DFT results

formula  space group  method  remark  result
Ba3BiP  No. 62  r2SCAN+rVV10 shifted to the HSE06 gap  -  calculated absorption onset relative to the band gap 0.21 eV; photon energy hν at the 10 per micron onset of direct absorption 2.06 eV; direct absorption coefficient at 589 nm 12 per μm; limiting efficiency of a 0.5-micrometre-thick solar cell based on the direct absorption spectrum 26.7 %
Ba2SrBi2  No. 36  r2SCAN shifted to the HSE06 gap+SOC  -  calculated absorption onset relative to the band gap 0.16 eV; photon energy hν at the 10 per micron onset of direct absorption 1.77 eV; direct absorption coefficient at 589 nm 25 per μm; limiting efficiency of a 0.5-micrometre-thick solar cell based on the direct absorption spectrum 26.1 %
C14H14N2O3  P-1  r2SCAN+rVV10 shifted to the HSE06 gap  -  calculated absorption onset relative to the band gap 0.05 eV; photon energy hν at the 10 per micron onset of direct absorption 3.30 eV; direct absorption coefficient at 589 nm 0.00 per μm; limiting efficiency of a 0.5-micrometre-thick solar cell based on the direct absorption spectrum 2.5 %
Ba2AgCuSe2F2  No. 115  r2SCAN shifted to the HSE06 gap  -  calculated absorption onset relative to the band gap 0.04 eV; photon energy hν at the 10 per micron onset of direct absorption 3.51 eV; direct absorption coefficient at 589 nm 0.00 per μm; limiting efficiency of a 0.5-micrometre-thick solar cell based on the direct absorption spectrum 12.6 %
PbSn2GeBr8  No. 10  r2SCAN+rVV10 shifted to the HSE06 gap  -  calculated absorption onset relative to the band gap 0.43 eV; photon energy hν at the 10 per micron onset of direct absorption 2.88 eV; direct absorption coefficient at 589 nm 0.00 per μm; limiting efficiency of a 0.5-micrometre-thick solar cell based on the direct absorption spectrum 9.5 %
LiTlPm2S4  No. 63  r2SCAN+rVV10 shifted to the HSE06 gap  4f levels left out  calculated absorption onset relative to the band gap 0.28 eV; photon energy hν at the 10 per micron onset of direct absorption 3.35 eV; direct absorption coefficient at 589 nm 0.00 per μm; limiting efficiency of a 0.5-micrometre-thick solar cell based on the direct absorption spectrum 10.3 %
Ba2IrO4  P4/mmm  r2SCAN shifted to the HSE06 gap  -  calculated absorption onset relative to the band gap 0.05 eV; photon energy hν at the 10 per micron onset of direct absorption 2.90 eV; direct absorption coefficient at 589 nm 0.00 per μm; limiting efficiency of a 0.5-micrometre-thick solar cell based on the direct absorption spectrum 9.7 %
ZnHfN2  No. 166  r2SCAN shifted to the HSE06 gap  -  calculated absorption onset relative to the band gap 1.02 eV; photon energy hν at the 10 per micron onset of direct absorption 3.86 eV; direct absorption coefficient at 589 nm 0.00 per μm; limiting efficiency of a 0.5-micrometre-thick solar cell based on the direct absorption spectrum 1.6 %
Zr3Au4Sn4  I-42m  r2SCAN shifted to the HSE06 gap  -  calculated absorption onset relative to the band gap 0.60 eV; photon energy hν at the 10 per micron onset of direct absorption 1.49 eV; direct absorption coefficient at 589 nm 63 per μm; limiting efficiency of a 0.5-micrometre-thick solar cell based on the direct absorption spectrum 11.4 %
CoAu2InO6  No. 15  r2SCAN+U shifted to the HSE06 gap  -  calculated absorption onset relative to the band gap 0.41 eV; photon energy hν at the 10 per micron onset of direct absorption 3.66 eV; direct absorption coefficient at 589 nm 0.00 per μm; limiting efficiency of a 0.5-micrometre-thick solar cell based on the direct absorption spectrum 4.7 %
NaIrF5  No. 15  r2SCAN shifted to the HSE06 gap  -  calculated absorption onset relative to the band gap 0.02 eV; photon energy hν at the 10 per micron onset of direct absorption 4.14 eV; direct absorption coefficient at 589 nm 0.00 per μm; limiting efficiency of a 0.5-micrometre-thick solar cell based on the direct absorption spectrum 8.1 %
BaSr5Te6  C2/m  r2SCAN shifted to the HSE06 gap+SOC  -  calculated absorption onset relative to the band gap 0.69 eV; photon energy hν at the 10 per micron onset of direct absorption 3.21 eV; direct absorption coefficient at 589 nm 0.00 per μm; limiting efficiency of a 0.5-micrometre-thick solar cell based on the direct absorption spectrum 4.8 %
NaCrGeS3  No. 11  r2SCAN+rVV10 shifted to the HSE06 gap  -  calculated absorption onset relative to the band gap 0.12 eV; photon energy hν at the 10 per micron onset of direct absorption 2.30 eV; direct absorption coefficient at 589 nm 4.1 per μm; limiting efficiency of a 0.5-micrometre-thick solar cell based on the direct absorption spectrum 22.7 %
Mg2AsH  No. 11  r2SCAN shifted to the HSE06 gap  -  calculated absorption onset relative to the band gap 0.23 eV; photon energy hν at the 10 per micron onset of direct absorption 3.55 eV; direct absorption coefficient at 589 nm 0.00 per μm; limiting efficiency of a 0.5-micrometre-thick solar cell based on the direct absorption spectrum 7.0 %
NaLi2PdCl6  No. 1  r2SCAN shifted to the HSE06 gap  -  calculated absorption onset relative to the band gap 0.10 eV; photon energy hν at the 10 per micron onset of direct absorption 3.09 eV; direct absorption coefficient at 589 nm 1.3 per μm; limiting efficiency of a 0.5-micrometre-thick solar cell based on the direct absorption spectrum 9.5 %
ordered In0.8Ga0.2Br  No. 87  r2SCAN+rVV10 shifted to the HSE06 gap  -  calculated absorption onset relative to the band gap 0.01 eV; photon energy hν at the 10 per micron onset of direct absorption 2.74 eV; direct absorption coefficient at 589 nm 4.1 per μm; limiting efficiency of a 0.5-micrometre-thick solar cell based on the direct absorption spectrum 24.7 %
PtSeBr2  No. 2  r2SCAN+rVV10 shifted to the HSE06 gap  -  calculated absorption onset relative to the band gap 0.07 eV; photon energy hν at the 10 per micron onset of direct absorption 2.25 eV; limiting efficiency of a 0.5-micrometre-thick solar cell based on the direct absorption spectrum 23.9 %
Na2Ag2ThSe4  C2/m  r2SCAN+rVV10 shifted to the HSE06 gap  -  calculated absorption onset relative to the band gap 0.35 eV; photon energy hν at the 10 per micron onset of direct absorption 3.04 eV; direct absorption coefficient at 589 nm 0.51 per μm; limiting efficiency of a 0.5-micrometre-thick solar cell based on the direct absorption spectrum 17.5 %
CuI  P-3m1  r2SCAN shifted to the HSE06 gap+SOC  -  calculated absorption onset relative to the band gap 0.23 eV; photon energy hν at the 10 per micron onset of direct absorption 3.91 eV; direct absorption coefficient at 589 nm 0.00 per μm; limiting efficiency of a 0.5-micrometre-thick solar cell based on the direct absorption spectrum 5.8 %
KCmTe2  R-3m  r2SCAN+rVV10 shifted to the HSE06 gap  -  calculated absorption onset relative to the band gap 0.12 eV; photon energy hν at the 10 per micron onset of direct absorption 2.78 eV; direct absorption coefficient at 589 nm 0.99 per μm; limiting efficiency of a 0.5-micrometre-thick solar cell based on the direct absorption spectrum 19.6 %
Ba4Bi2O9  P-1  r2SCAN shifted to the HSE06 gap  -  calculated absorption onset relative to the band gap 0.42 eV; photon energy hν at the 10 per micron onset of direct absorption 3.00 eV; direct absorption coefficient at 589 nm 0.00 per μm; limiting efficiency of a 0.5-micrometre-thick solar cell based on the direct absorption spectrum 8.8 %
Li2CdPuCl8  P2/m  r2SCAN+rVV10 shifted to the HSE06 gap  -  calculated absorption onset relative to the band gap 0.13 eV; photon energy hν at the 10 per micron onset of direct absorption 4.39 eV; direct absorption coefficient at 589 nm 0.00 per μm; limiting efficiency of a 0.5-micrometre-thick solar cell based on the direct absorption spectrum 15.5 %
CuInHfS3  No. 63  r2SCAN shifted to the HSE06 gap  -  calculated absorption onset relative to the band gap 0.21 eV; photon energy hν at the 10 per micron onset of direct absorption 2.69 eV; direct absorption coefficient at 589 nm 6.7 per μm; limiting efficiency of a 0.5-micrometre-thick solar cell based on the direct absorption spectrum 26.4 %
Tl2Ag2PtO6  C2/m  r2SCAN shifted to the HSE06 gap  -  calculated absorption onset relative to the band gap 0.68 eV; photon energy hν at the 10 per micron onset of direct absorption 3.08 eV; direct absorption coefficient at 589 nm 1.2 per μm; limiting efficiency of a 0.5-micrometre-thick solar cell based on the direct absorption spectrum 14.8 %
InAsSe3S  No. 1  r2SCAN+rVV10 shifted to the HSE06 gap  -  calculated absorption onset relative to the band gap 0.53 eV; photon energy hν at the 10 per micron onset of direct absorption 2.59 eV; direct absorption coefficient at 589 nm 0.00 per μm; limiting efficiency of a 0.5-micrometre-thick solar cell based on the direct absorption spectrum 10.0 %
Ca2CuFeO3S  No. 129  r2SCAN shifted to the HSE06 gap  -  calculated absorption onset relative to the band gap 0.23 eV; photon energy hν at the 10 per micron onset of direct absorption 3.61 eV; direct absorption coefficient at 589 nm 0.00 per μm; limiting efficiency of a 0.5-micrometre-thick solar cell based on the direct absorption spectrum 7.3 %
MnNbO3  No. 2  r2SCAN+U shifted to the HSE06 gap  -  calculated absorption onset relative to the band gap 0.16 eV; photon energy hν at the 10 per micron onset of direct absorption 2.10 eV; direct absorption coefficient at 589 nm 10 per μm; limiting efficiency of a 0.5-micrometre-thick solar cell based on the direct absorption spectrum 23.1 %
Fr3Hg2F9  No. 164  r2SCAN shifted to the HSE06 gap  -  calculated absorption onset relative to the band gap 0.00 eV; photon energy hν at the 10 per micron onset of direct absorption 0.70 eV; direct absorption coefficient at 589 nm 17 per μm; limiting efficiency of a 0.5-micrometre-thick solar cell based on the direct absorption spectrum 12.5 %
Cd2SnO4  Pbam  r2SCAN shifted to the HSE06 gap  -  calculated absorption onset relative to the band gap 0.74 eV; photon energy hν at the 10 per micron onset of direct absorption 3.55 eV; direct absorption coefficient at 589 nm 0.00 per μm; limiting efficiency of a 0.5-micrometre-thick solar cell based on the direct absorption spectrum 6.3 %
TlCuIrBr6  No. 5  r2SCAN+rVV10 shifted to the HSE06 gap  -  calculated absorption onset relative to the band gap 0.07 eV; photon energy hν at the 10 per micron onset of direct absorption 1.32 eV; direct absorption coefficient at 589 nm 12 per μm; limiting efficiency of a 0.5-micrometre-thick solar cell based on the direct absorption spectrum 30.3 %
Bi2MnTiO6  No. 6  r2SCAN+U shifted to the HSE06 gap  -  calculated absorption onset relative to the band gap 0.81 eV; photon energy hν at the 10 per micron onset of direct absorption 4.19 eV; direct absorption coefficient at 589 nm 0.00 per μm; limiting efficiency of a 0.5-micrometre-thick solar cell based on the direct absorption spectrum 3.1 %
Fe2InI8  No. 8  r2SCAN+U+rVV10 shifted to the HSE06 gap  -  calculated absorption onset relative to the band gap 0.05 eV; photon energy hν at the 10 per micron onset of direct absorption 1.84 eV; direct absorption coefficient at 589 nm 11 per μm; limiting efficiency of a 0.5-micrometre-thick solar cell based on the direct absorption spectrum 30.7 %